Computed values

Calculations on LiCd2AlS4 (lithium cadmium aluminum sulfide) [I-42m, tetragonal] with r2SCAN yield a mean electron effective mass of 0.25 m_e.

With r2SCAN, we obtain for ordered MgS0.6Se0.4 [Cm, monoclinic] a mean electron effective mass of 0.25 m_e.